Relaxed structures from a DFT study of these cases:
- an N vacancy with added OH near the interface of Si3N4 on Si(001)
- an N vacancy near the interface of Si3N4 on Si(001)

They can include metastable forms and reference structures, such as a clean host or a free molecule. Learned potentials proposed many of the starting structures, and made any amorphous part.

A periodic cell (H19N71OSi163, charge -2), relaxed in r2SCAN:
254
Lattice="11.5491 0 0 0 11.5491 0 0.5542 0.4135 28.1478" pbc="T T T"
N 6.858 3.516 0.024
Si 6.565 8.933 0.033
N 11.4 5.009 0.079
N 6.568 10.621 0.122
H 0.104 5.976 0.248
N 4.036 3.918 0.456
N 4.166 0.214 0.569
Si 9.716 0.439 0.797
Si 9.923 4.545 0.972
Si 9.714 8.445 0.977
Si 2.477 3.45 1.135
Si 5.638 3.789 1.208
Si 2.559 11.512 1.237
Si 2.823 7.724 1.325
Si 5.656 11.405 1.405
Si 5.218 7.83 1.545
Si 9.972 2.36 2.211
Si 2.131 5.663 2.337
Si 9.773 6.376 2.374
Si 5.888 5.803 2.503
Si 9.632 10.194 2.481
Si 5.998 1.912 2.571
Si 2.175 9.636 2.578
Si 2.274 1.804 2.699
Si 5.725 9.676 2.928
Si 8.042 2.167 3.719
Si 0.193 6.062 3.697
Si 0.21 2.156 3.78
Si 7.877 6.051 3.769
Si 0.107 9.891 3.762
Si 3.971 5.779 3.885
Si 4.152 1.94 4.049
Si 7.831 9.853 3.955
Si 3.851 9.742 4.22
Si 0.197 4.117 5.105
Si 7.939 4.085 5.115
Si 0.181 7.936 5.138
Si 0.178 0.236 5.185
Si 7.904 0.281 5.222
Si 7.864 7.892 5.24
Si 4.058 3.938 5.3
Si 3.962 7.71 5.319
Si 4.014 0.136 5.487
Si 9.843 4.075 6.511
Si 9.825 7.876 6.549
Si 9.826 0.202 6.59
Si 2.076 4.048 6.564
Si 6.032 4.049 6.561
Si 2.034 7.864 6.614
Si 5.944 7.856 6.6
Si 2.024 0.221 6.683
Si 6.021 0.209 6.677
Si 9.831 2.17 7.912
Si 9.835 5.966 7.93
Si 9.83 9.797 7.938
Si 2.054 2.171 7.987
Si 5.992 2.166 7.98
Si 2.072 5.951 7.963
Si 5.988 5.952 7.96
Si 2.084 9.791 7.972
Si 5.987 9.784 7.966
Si 4.026 2.179 9.296
Si 7.93 2.177 9.311
Si 4.031 5.983 9.288
Si 7.915 5.979 9.306
Si 11.729 5.958 9.341
Si 0.185 9.777 9.349
Si 4.037 9.808 9.301
Si 7.909 9.787 9.316
Si 11.703 2.175 9.351
Si 4.036 0.214 10.603
Si 7.916 0.218 10.606
Si 11.737 0.204 10.634
Si 4.023 4.096 10.682
Si 7.907 4.095 10.706
Si 11.739 4.087 10.746
Si 4.042 7.883 10.692
Si 7.912 7.876 10.701
Si 11.749 7.853 10.743
Si 5.975 0.258 11.928
Si 2.124 0.241 11.97
Si 5.949 4.109 12.036
Si 9.822 11.714 11.98
Si 2.138 4.11 12.1
Si 9.816 4.104 12.09
Si 2.144 7.874 12.114
Si 5.976 7.88 12.055
Si 9.812 7.856 12.095
Si 9.844 2.099 13.286
Si 5.902 2.157 13.329
Si 2.111 9.889 13.339
Si 6.021 9.896 13.27
Si 2.175 2.142 13.37
Si 9.851 9.814 13.387
Si 5.93 5.977 13.498
Si 9.808 5.983 13.548
Si 2.169 5.978 13.587
Si 7.883 2.029 14.539
Si 11.762 2.087 14.626
Si 4.097 10.075 14.561
Si 7.9 9.788 14.692
Si 4.052 2.205 14.816
Si 11.768 9.89 14.762
Si 7.831 5.873 14.894
Si 11.749 6.012 14.924
Si 4.106 5.999 15.047
Si 4.129 8.263 15.953
Si 7.913 11.754 15.98
Si 3.974 0.276 16.139
Si 11.797 0.287 16.119
Si 7.895 3.765 16.069
Si 11.753 3.927 16.057
Si 7.781 7.888 16.132
Si 0.321 8.024 16.218
Si 4.017 3.958 16.476
H 9.613 9.784 17.17
Si 9.776 0.7 17.336
Si 9.843 3.179 17.252
Si 9.762 8.29 17.283
Si 6.016 11.713 17.341
Si 2.378 8.683 17.418
Si 1.916 3.396 17.54
Si 5.906 8.545 17.454
Si 6.163 3.25 17.613
Si 2.07 0.362 17.742
N 6.08 10.146 18.157
N 2.102 10.165 18.295
N 6.259 1.569 18.43
N 2.769 7.388 18.538
H 3.085 0.914 18.713
N 5.651 7.381 18.733
H 6.387 6.684 18.804
O 0.695 0.678 18.862
N 9.799 3.988 18.86
H 11.586 7.145 18.89
H 6.833 10.106 18.859
N 6.66 4.325 18.955
N 1.341 4.463 18.97
Si 4.178 6.82 19.397
N 4.031 5.087 19.451
Si 1.354 7.304 19.536
N 11.056 9.844 19.524
Si 9.829 11.099 19.514
Si 9.793 8.641 19.596
Si 8.237 4.032 19.669
Si 11.341 4.138 19.729
Si 1.19 10.154 19.795
N 8.625 9.936 20.055
Si 6.397 1.667 20.187
Si 5.377 4.28 20.185
Si 2.468 4.875 20.244
Si 0.403 1.076 20.401
N 1.603 8.704 20.547
N 7.807 2.593 20.629
N 11.904 2.747 20.634
N 5.099 2.685 20.708
N 10.332 0.584 20.76
N 1.752 6.311 20.826
H 3.948 10.226 20.915
H 9.713 1.346 21.019
N 9.294 7.693 20.995
N 8.395 5.013 21.095
H 6.086 8.623 21.062
N 1.453 11.396 21.077
N 10.972 5 21.25
N 4.155 7.158 21.188
N 5.982 0.523 21.487
Si 2.567 7.72 21.522
H 6.5 5.785 21.604
Si 8.315 9.139 21.579
N 5.781 5.074 21.677
Si 9.618 6.092 21.672
N 3.075 4.338 21.807
N 6.59 9.153 21.774
N 3.978 10.361 21.929
Si 11.223 3.445 22.029
Si 8.258 3.57 22.007
Si 4.876 1.755 22.142
Si 4.271 5.68 22.193
Si 5.693 10.537 22.286
Si 2.64 11.416 22.326
N 3.172 1.527 22.391
N 9.749 2.791 22.427
H 11.591 8.684 22.405
Si 2.5 3.065 22.822
H 11.036 11.454 22.82
N 11.315 7.955 23.055
N 2.418 8.066 23.126
N 0.808 2.993 23.201
N 8.952 9.498 23.219
N 9.306 6.371 23.42
N 7.946 3.783 23.735
N 5.441 1.999 23.81
Si 9.819 8.053 23.813
N 10.904 11.461 23.834
N 8.221 0.912 23.861
Si 9.075 2.399 23.927
N 4.214 5.914 23.909
Si 1.108 7.407 23.926
N 2.147 10.807 23.927
N 6.05 10.792 24.004
N 1.357 5.761 24.075
H 4.457 7.893 24.242
Si 9.231 11.041 24.163
Si 6.584 0.85 24.436
N 3.068 3.494 24.37
Si 2.68 9.2 24.359
H 0.584 5.241 24.472
Si 8.388 5.301 24.475
Si 2.821 5.17 24.727
N 4.313 8.771 24.731
Si 11.971 2.708 24.827
Si 0.801 11.495 24.809
N 7.041 6.28 24.884
Si 5.493 5.609 25.004
N 10.263 2.478 25.085
Si 4.46 2.764 25.051
Si 5.563 9.743 25.288
N 1.405 8.378 25.351
N 1.272 1.458 25.551
N 10.098 8.363 25.552
N 5.234 4.107 25.78
N 8.808 10.807 25.85
N 11.943 4.056 25.888
N 9.114 4.864 26.014
N 6.58 0.986 26.185
Si 10.307 3.701 26.248
N 11.882 10.673 26.179
N 3.921 1.704 26.308
N 6.987 8.813 26.288
Si 11.664 8.993 26.275
Si 8.825 9.196 26.348
Si 6.765 7.049 26.439
N 2.811 5.31 26.474
N 4.765 10.552 26.533
N 5.192 6.487 26.566
Si 2.302 1.694 26.936
Si 5.04 0.614 26.993
H 4.043 10.017 26.997
Si 8.01 11.913 27.02
Si 1.413 4.551 27.142
Si 4.438 5.033 27.055
H 10.27 3.252 27.639
Si 8.584 5.067 27.677
N 7.786 6.563 27.69
Si 12.006 11.039 27.846
N 9.045 1.305 27.89
N 2.054 3.162 27.934
H 2.999 8.327 28.042
N 2.043 11.862 28.002
H 7.747 2.961 28.114
H 8.382 7.295 28.067
N 8.848 8.978 28.063
N 11.613 9.203 28.051

A periodic cell (H19N71OSi163, charge -1, net moment 1 μB), relaxed in r2SCAN:
254
Lattice="11.5491 0 0 0 11.5491 0 0.5542 0.4135 28.1478" pbc="T T T"
N 6.861 3.514 0.027
Si 6.569 8.932 0.043
N 11.403 5.007 0.084
N 6.569 10.621 0.126
H 0.107 5.973 0.254
N 4.039 3.914 0.464
N 4.167 0.211 0.575
Si 9.719 0.437 0.801
Si 9.927 4.541 0.978
Si 9.718 8.444 0.983
Si 2.48 3.445 1.142
Si 5.642 3.785 1.213
Si 2.56 11.507 1.241
Si 2.825 7.718 1.326
Si 5.657 11.402 1.411
Si 5.219 7.824 1.549
Si 9.975 2.356 2.215
Si 2.133 5.657 2.34
Si 9.775 6.373 2.378
Si 5.891 5.798 2.506
Si 9.634 10.192 2.486
Si 6.002 1.907 2.576
Si 2.175 9.629 2.579
Si 2.276 1.796 2.704
Si 5.726 9.67 2.931
Si 8.045 2.16 3.721
Si 0.195 6.055 3.699
Si 0.212 2.147 3.783
Si 7.88 6.044 3.772
Si 0.109 9.882 3.765
Si 3.974 5.771 3.887
Si 7.832 9.846 3.957
Si 4.155 1.932 4.052
Si 3.851 9.734 4.222
Si 0.2 4.108 5.104
Si 7.942 4.076 5.115
Si 0.182 7.927 5.139
Si 0.18 0.226 5.188
Si 7.906 0.273 5.223
Si 7.866 7.884 5.241
Si 4.061 3.929 5.301
Si 3.963 7.701 5.319
Si 4.016 0.126 5.489
Si 9.847 4.061 6.508
Si 9.826 7.865 6.55
Si 9.827 0.189 6.591
Si 2.078 4.037 6.563
Si 6.036 4.038 6.56
Si 5.946 7.847 6.599
Si 2.036 7.853 6.614
Si 2.026 0.211 6.684
Si 6.024 0.199 6.677
Si 9.834 2.159 7.911
Si 9.838 5.951 7.924
Si 9.829 9.784 7.939
Si 2.057 2.161 7.986
Si 5.995 2.156 7.979
Si 2.075 5.939 7.96
Si 5.991 5.941 7.957
Si 2.085 9.78 7.97
Si 5.989 9.773 7.965
Si 4.028 2.167 9.294
Si 7.933 2.164 9.309
Si 11.705 2.163 9.349
Si 11.73 5.943 9.335
Si 4.033 5.969 9.283
Si 7.919 5.959 9.3
Si 0.186 9.765 9.346
Si 4.038 9.795 9.299
Si 7.908 9.774 9.318
Si 4.04 0.201 10.598
Si 7.917 0.206 10.605
Si 11.739 0.192 10.63
Si 4.025 4.083 10.679
Si 7.903 4.079 10.705
Si 11.738 4.074 10.742
Si 11.75 7.837 10.733
Si 4.045 7.867 10.686
Si 7.918 7.853 10.693
Si 5.976 0.24 11.925
Si 2.127 0.225 11.963
Si 5.944 4.086 12.04
Si 5.982 7.852 12.042
Si 9.825 11.702 11.976
Si 2.138 4.099 12.093
Si 9.815 4.096 12.085
Si 9.817 7.846 12.088
Si 2.143 7.858 12.101
Si 6.047 9.864 13.246
Si 5.894 2.134 13.335
Si 9.832 2.091 13.279
Si 2.122 9.87 13.326
Si 2.178 2.129 13.357
Si 9.852 9.802 13.382
Si 5.934 5.956 13.498
Si 9.802 5.976 13.543
Si 2.166 5.965 13.579
Si 7.876 2.014 14.54
Si 4.123 10.025 14.52
Si 11.762 2.082 14.602
Si 7.906 9.772 14.692
Si 11.777 9.868 14.745
Si 4.035 2.158 14.826
Si 7.832 5.868 14.899
Si 11.747 6.023 14.917
Si 4.099 5.997 15.037
Si 11.683 3.924 16.029
Si 4.142 8.252 15.962
Si 7.898 11.739 15.979
Si 11.745 0.276 16.076
Si 7.884 3.754 16.063
Si 7.79 7.88 16.139
Si 3.97 11.739 16.108
Si 0.324 8.028 16.234
Si 4.076 3.949 16.455
H 9.616 9.786 17.171
Si 9.756 0.687 17.341
Si 9.813 3.16 17.268
Si 9.766 8.293 17.296
Si 6.005 11.693 17.347
Si 2.391 8.679 17.426
Si 1.918 3.741 17.477
Si 5.918 8.533 17.465
Si 1.999 0.27 17.647
Si 6.177 3.23 17.629
N 6.086 10.133 18.171
H 2.914 1.277 18.313
N 2.126 10.177 18.325
N 6.25 1.557 18.435
N 2.771 7.391 18.553
N 5.655 7.369 18.739
O 0.704 0.76 18.803
H 6.391 6.672 18.818
N 9.791 3.991 18.861
H 11.593 7.157 18.909
H 6.843 10.099 18.869
N 6.654 4.319 18.956
N 1.334 4.51 18.978
Si 4.184 6.818 19.412
N 4.022 5.082 19.454
N 11.075 9.856 19.522
Si 9.841 11.107 19.522
Si 1.358 7.312 19.559
Si 9.802 8.651 19.608
Si 8.229 4.036 19.679
Si 11.321 4.156 19.737
Si 1.203 10.146 19.827
N 8.643 9.95 20.069
Si 6.396 1.662 20.198
Si 5.37 4.272 20.192
Si 2.476 4.886 20.279
Si 0.426 1.106 20.358
N 7.804 2.595 20.632
N 11.927 2.777 20.625
N 1.621 8.707 20.567
N 10.362 0.611 20.739
N 5.093 2.677 20.708
N 1.753 6.317 20.847
H 3.963 10.23 20.913
H 9.742 1.364 21.022
N 9.297 7.7 20.997
N 1.482 11.426 21.036
N 8.395 5.017 21.098
H 6.099 8.63 21.055
N 4.162 7.152 21.198
N 10.969 5.01 21.25
N 5.983 0.522 21.493
Si 2.582 7.719 21.545
H 6.51 5.771 21.604
Si 8.323 9.145 21.592
N 5.784 5.068 21.676
Si 9.615 6.101 21.681
N 3.083 4.336 21.82
N 6.598 9.157 21.773
N 3.981 10.36 21.928
Si 11.231 3.452 22.033
Si 8.263 3.572 22.013
Si 4.881 1.754 22.154
Si 4.285 5.678 22.212
Si 5.697 10.535 22.297
Si 2.644 11.419 22.324
N 3.176 1.528 22.396
N 9.757 2.791 22.421
H 11.599 8.709 22.449
Si 2.506 3.063 22.837
H 11.033 11.471 22.82
N 11.319 7.95 23.06
N 2.424 8.061 23.142
N 0.813 2.993 23.201
N 8.96 9.499 23.224
N 9.308 6.373 23.424
N 7.956 3.783 23.735
N 5.446 2.001 23.815
Si 9.824 8.053 23.826
N 10.905 11.467 23.834
N 8.225 0.913 23.86
Si 9.083 2.397 23.927
N 4.222 5.912 23.919
Si 1.111 7.404 23.941
N 2.139 10.804 23.914
N 6.055 10.791 24.01
N 1.362 5.758 24.083
Si 9.234 11.043 24.172
H 4.459 7.892 24.253
Si 6.59 0.85 24.443
N 3.074 3.494 24.379
Si 2.683 9.202 24.37
H 0.594 5.241 24.498
Si 8.393 5.301 24.484
Si 2.826 5.171 24.741
N 4.317 8.775 24.734
Si 11.977 2.709 24.832
Si 0.801 11.497 24.81
N 7.047 6.28 24.89
Si 5.501 5.608 25.018
N 10.27 2.481 25.084
Si 4.467 2.764 25.062
Si 5.569 9.741 25.298
N 1.408 8.381 25.359
N 1.28 1.458 25.549
N 10.101 8.364 25.559
N 5.239 4.106 25.79
N 11.95 4.055 25.892
N 8.81 10.807 25.854
N 9.119 4.862 26.018
N 6.584 0.986 26.19
N 11.884 10.675 26.18
N 3.925 1.702 26.313
Si 10.312 3.699 26.253
N 6.99 8.814 26.292
Si 11.666 8.995 26.283
Si 6.771 7.05 26.448
Si 8.827 9.197 26.356
N 2.816 5.311 26.483
N 4.766 10.553 26.537
N 5.199 6.486 26.574
Si 2.306 1.691 26.941
Si 5.044 0.613 27
H 4.053 10.013 27.01
Si 8.012 11.914 27.027
Si 4.443 5.032 27.067
Si 1.417 4.549 27.15
H 10.276 3.245 27.641
Si 8.588 5.064 27.684
N 7.794 6.562 27.695
Si 12.007 11.041 27.849
N 9.049 1.305 27.894
N 2.058 3.159 27.938
H 3 8.32 28.043
N 2.045 11.86 28.003
H 7.751 2.959 28.117
H 8.389 7.294 28.074
N 8.851 8.979 28.069
N 11.615 9.206 28.055

A periodic cell (H19N71OSi163, charge +2), relaxed in HSE06:
254
Lattice="11.5491 0 0 0 11.5491 0 0.5542 0.4135 28.1478" pbc="T T T"
N 6.862 3.518 0.033
N 11.408 4.989 0.092
Si 6.566 8.931 0.058
N 6.552 10.619 0.128
H 0.094 5.961 0.247
N 4.043 3.933 0.475
N 4.158 0.202 0.581
Si 9.716 0.435 0.817
Si 9.932 4.528 0.986
Si 9.718 8.45 0.983
Si 2.486 3.456 1.152
Si 5.646 3.792 1.222
Si 2.55 11.509 1.249
Si 2.815 7.721 1.346
Si 5.645 11.4 1.424
Si 5.207 7.822 1.564
Si 9.967 2.353 2.224
Si 2.124 5.657 2.346
Si 9.771 6.372 2.373
Si 5.887 5.799 2.517
Si 9.628 10.192 2.49
Si 5.99 1.91 2.581
Si 2.165 9.633 2.589
Si 2.266 1.801 2.709
Si 5.715 9.669 2.941
Si 8.034 2.162 3.724
Si 0.183 6.054 3.701
Si 0.2 2.151 3.79
Si 7.874 6.049 3.773
Si 0.097 9.885 3.77
Si 3.962 5.772 3.886
Si 7.822 9.85 3.959
Si 4.143 1.935 4.057
Si 3.837 9.739 4.228
Si 0.175 4.114 5.11
Si 7.924 4.081 5.115
Si 0.16 7.929 5.139
Si 0.159 0.23 5.19
Si 7.888 0.277 5.222
Si 7.849 7.888 5.24
Si 4.039 3.932 5.301
Si 3.944 7.701 5.315
Si 3.997 0.131 5.493
Si 9.819 4.07 6.514
Si 9.803 0.193 6.592
Si 2.054 4.043 6.559
Si 6.013 4.042 6.554
Si 5.924 7.849 6.593
Si 2.014 7.857 6.607
Si 9.802 7.87 6.55
Si 2.003 0.216 6.682
Si 6.006 0.201 6.675
Si 9.8 2.162 7.908
Si 5.957 5.944 7.95
Si 9.799 5.962 7.932
Si 9.796 9.787 7.938
Si 2.026 2.167 7.979
Si 5.966 2.16 7.971
Si 2.043 5.946 7.952
Si 2.056 9.783 7.962
Si 5.961 9.775 7.958
Si 3.996 2.171 9.282
Si 7.896 2.166 9.304
Si 11.673 2.168 9.338
Si 3.999 5.978 9.274
Si 7.871 5.968 9.305
Si 11.698 5.954 9.326
Si 4.008 9.799 9.288
Si 7.871 9.775 9.319
Si 11.704 9.77 9.335
Si 4.003 0.206 10.584
Si 7.875 0.21 10.6
Si 11.701 0.197 10.614
Si 3.988 4.089 10.661
Si 7.864 4.078 10.699
Si 11.697 4.082 10.724
Si 11.708 7.847 10.725
Si 4.002 7.876 10.677
Si 7.848 7.86 10.706
Si 2.088 0.227 11.943
Si 5.929 0.248 11.918
Si 5.9 4.099 12.026
Si 9.787 11.698 11.959
Si 2.096 4.107 12.066
Si 9.778 4.091 12.071
Si 9.765 7.833 12.066
Si 2.103 7.878 12.09
Si 5.905 7.887 12.074
Si 2.134 2.136 13.326
Si 5.863 2.148 13.315
Si 9.801 2.086 13.262
Si 9.766 9.786 13.343
Si 2.053 9.888 13.325
Si 5.947 9.912 13.293
Si 2.118 5.971 13.546
Si 5.899 5.96 13.493
Si 9.745 5.966 13.527
Si 7.845 2.027 14.515
Si 11.736 2.042 14.587
Si 4.007 10.084 14.591
Si 7.842 9.764 14.68
Si 11.68 9.803 14.695
Si 3.987 2.214 14.79
Si 7.791 5.888 14.903
Si 11.704 6.021 14.878
Si 4.042 6.037 14.998
Si 7.835 11.743 15.93
Si 7.871 3.762 16.038
Si 11.593 3.901 15.986
Si 4.1 8.261 15.965
Si 11.598 11.741 16.012
Si 3.944 0.33 16.186
Si 7.748 7.895 16.151
Si 11.804 7.997 16.222
Si 4.103 3.973 16.43
H 9.606 9.817 17.163
Si 9.669 0.675 17.31
Si 9.769 3.143 17.281
Si 9.723 8.32 17.305
Si 1.873 4.081 17.383
Si 2.322 8.603 17.389
Si 1.887 11.669 17.45
Si 5.998 11.71 17.367
Si 5.877 8.551 17.461
Si 6.2 3.239 17.619
N 6.065 10.155 18.17
N 2.084 10.141 18.267
N 6.249 1.567 18.456
N 2.725 7.349 18.539
O 1.39 1.212 18.646
N 5.6 7.405 18.741
N 9.78 3.969 18.873
N 6.66 4.344 18.93
N 1.325 4.549 18.928
H 11.564 7.167 18.927
H 6.828 10.115 18.855
H 6.415 6.862 18.996
N 4 5.064 19.422
Si 4.15 6.815 19.405
Si 9.908 11.122 19.445
N 11.128 9.871 19.47
Si 1.338 7.299 19.574
Si 9.822 8.684 19.614
Si 8.221 4.074 19.686
Si 11.305 4.193 19.735
Si 1.245 10.096 19.821
Si 5.39 4.338 20.138
N 8.729 10.027 20.112
Si 0.688 1.226 20.165
Si 6.442 1.633 20.197
H 4.186 2.318 20.169
Si 2.465 4.877 20.295
N 10.594 0.78 20.39
N 5.024 2.663 20.636
N 0.516 2.87 20.601
N 1.654 8.683 20.567
H 10.002 1.536 20.717
N 7.73 2.659 20.652
N 1.735 6.295 20.851
H 4.023 10.227 20.898
N 1.579 11.452 20.9
N 9.315 7.732 20.989
H 6.158 8.684 21.015
N 8.4 5.044 21.099
N 10.958 5.015 21.243
N 4.153 7.105 21.185
N 5.987 0.555 21.499
Si 2.587 7.682 21.563
Si 8.375 9.184 21.615
N 5.777 5.011 21.654
H 6.572 5.638 21.66
Si 9.624 6.136 21.7
N 6.646 9.201 21.743
N 3.106 4.309 21.796
N 4.021 10.37 21.907
Si 11.266 3.449 22.021
Si 8.308 3.591 22.018
Si 4.294 5.649 22.218
N 3.201 1.531 22.349
Si 4.909 1.714 22.255
N 9.786 2.747 22.346
Si 5.725 10.53 22.324
Si 2.667 11.407 22.285
H 11.617 8.735 22.526
Si 2.519 3.063 22.848
H 11.052 11.495 22.819
N 11.326 7.922 23.056
N 2.431 8.052 23.142
N 0.835 2.99 23.189
N 8.995 9.511 23.232
N 9.308 6.389 23.425
N 8.021 3.784 23.713
N 5.476 2.008 23.843
Si 9.84 8.057 23.847
N 2.126 10.805 23.85
N 10.914 11.491 23.827
N 8.245 0.914 23.856
Si 9.129 2.381 23.896
N 4.242 5.897 23.909
Si 1.122 7.394 23.958
N 6.077 10.798 24.015
N 1.387 5.749 24.085
H 4.462 7.902 24.246
Si 9.253 11.048 24.196
N 3.101 3.486 24.372
Si 2.686 9.21 24.361
Si 6.629 0.843 24.481
H 0.635 5.238 24.541
Si 8.414 5.303 24.501
N 4.327 8.798 24.7
Si 12.007 2.717 24.834
Si 2.848 5.165 24.755
Si 0.814 11.512 24.802
N 7.058 6.266 24.892
N 10.303 2.504 25.05
Si 5.51 5.612 25.033
Si 4.477 2.766 25.104
N 1.411 8.402 25.344
Si 5.585 9.736 25.312
N 1.314 1.463 25.531
N 10.107 8.382 25.561
N 5.241 4.115 25.8
N 11.971 4.062 25.886
N 8.809 10.811 25.859
N 9.135 4.859 26.019
N 6.591 0.985 26.203
N 11.901 10.69 26.167
N 3.938 1.69 26.319
Si 10.33 3.701 26.252
N 6.993 8.814 26.282
Si 11.67 9.017 26.284
Si 8.825 9.202 26.367
N 2.826 5.313 26.484
Si 6.783 7.051 26.452
N 4.762 10.55 26.528
N 5.204 6.494 26.561
Si 5.051 0.598 27.02
Si 2.318 1.69 26.955
H 4.072 10 27.02
Si 4.448 5.045 27.083
Si 8.016 11.912 27.054
Si 1.429 4.545 27.162
H 10.289 3.211 27.628
Si 8.595 5.059 27.692
N 7.808 6.563 27.69
Si 12.002 11.054 27.849
N 9.053 1.304 27.903
N 2.079 3.16 27.935
N 11.604 9.229 28.041
N 2.04 11.865 28.006
H 7.751 2.965 28.132
H 8.391 7.295 28.081
H 2.997 8.325 28.062
N 8.844 8.982 28.071
